DFT results

gamma-InSe (space group R3m, No. 160), [1-100] axis strained uniaxially by +1.5% by r2SCAN+D3(BJ) → strain energy 1.201 meV atom⁻¹, tension-positive uniaxial stress 0.892 GPa
TlNa2KBrCl3 (space group Pm, No. 6), (001) in-plane biaxial strain of +3% by r2SCAN → strain energy 4.373 meV atom⁻¹, average of the two in-plane principal stresses (tension taken as positive) 0.808 GPa
rock-salt CaO (space group Fm-3m), +1.6% biaxial strain in the (111) plane, other dimensions held by PBEsol → strain energy 5.904 meV atom⁻¹, average of the two in-plane principal stresses (tension taken as positive) 4.220 GPa
Al2AsSb (space group R3m), +3% uniaxial strain along [0001] by r2SCAN → strain energy 8.447 meV atom⁻¹, tension-positive uniaxial stress 3.450 GPa
beta-Ga2O3 (space group C2/m, No. 12), (100) in-plane biaxial strain of -2.4% by PET-OMat-S (machine-learned potential) → strain energy 9.285 meV atom⁻¹, average of the two in-plane principal stresses (tension taken as positive) -5.793 GPa
ZrSi2C3 (space group Imm2, No. 44), [010] axis strained uniaxially by -3% by r2SCAN → strain energy 7.558 meV atom⁻¹, tension-positive uniaxial stress -6.675 GPa
SrBaTe2 (space group R-3m, No. 166), [11-20] axis strained uniaxially by +1.5% by r2SCAN → strain energy 1.175 meV atom⁻¹, tension-positive uniaxial stress 0.616 GPa
Mg5S4Te (space group I-4m2, No. 119), (001) in-plane biaxial strain of +1% by r2SCAN+D3(BJ)-ATM → strain energy 0.653 meV atom⁻¹, average of the two in-plane principal stresses (tension taken as positive) 0.422 GPa
BaO2 (space group Cmcm, No. 63), ε = -3.6% along [010], all other strain components zero by GAM (remark: doubtful: it relaxed to a cell whose proportions differ from the given one's by over 8%) → strain energy 4.960 meV atom⁻¹, tension-positive uniaxial stress -1.755 GPa
Zn3HgSTe3 (space group P3m1, No. 156), under biaxial strain of +2.4% in the (10-10) plane, other dimensions fixed by r2SCAN → strain energy 11.29 meV atom⁻¹, average of the two in-plane principal stresses (tension taken as positive) 2.537 GPa
rock-salt NbC (space group Fm-3m), +2% biaxial strain in the (110) plane by LDA (remark: doubtful) → strain energy 17.11 meV atom⁻¹
InAlPSb (space group R3m), -1.2% uniaxial strain along [1-100] by MACE-MPA-0 (machine-learned potential) → strain energy 0.767 meV atom⁻¹, tension-positive uniaxial stress -0.732 GPa